Crystal; Symmetry; Method; Remark; Result
Ag2HgSiSeS3; Cm; r2SCAN; signs depend on the cell's orientation; "d11 (SHG) 48.4 pm/V; d13 (SHG) 29.1 pm/V; d31 (SHG) 27.6 pm/V; d32 (SHG) -16.4 pm/V; d12 (SHG) 6.73 pm/V; d33 (SHG) 5.66 pm/V"
W2MoS6; P-6m2; r2SCAN; signs depend on the cell's orientation; d22 (SHG) -12.8 pm/V
Sr7H12Cl2; P-6; r2SCAN; signs depend on the cell's orientation; "d11 (SHG) 0.52 pm/V; d22 (SHG) 0.32 pm/V"
orthorhombic La4O4Se3; No. 38; r2SCAN; signs depend on the cell's orientation; "d31 (SHG) -47.4 pm/V; d33 (SHG) -2.32 pm/V; d32 (SHG) 0.47 pm/V"
orthorhombic Zn2SiO5; No. 44; r2SCAN; signs depend on the cell's orientation; "d31 (SHG) -0.51 pm/V; d32 (SHG) 0.36 pm/V; d33 (SHG) -0.20 pm/V"
hexagonal Ca(OH)Cl; No. 186; r2SCAN; signs depend on the cell's orientation; "d33 (SHG) 1.11 pm/V; d31 (SHG) 0.11 pm/V"
orthorhombic AgAlS2; No. 33; r2SCAN; signs depend on the cell's orientation; "d33 (SHG) -4.59 pm/V; d32 (SHG) 1.76 pm/V; d31 (SHG) 1.29 pm/V"
SrGaSbO; P63mc; r2SCAN; signs depend on the cell's orientation; "d31 (SHG) -6.47 pm/V; d33 (SHG) -5.57 pm/V"